SevenNet-0 (machine-learned potential) run on TaNbAs2O10 (P4mm) (remark: doubtful: the cell and its end members may not have kept one structure) finished: mixing energy relative to NbAsO5 and TaAsO5 in the P4/nmm structure = 1.934 meV/atom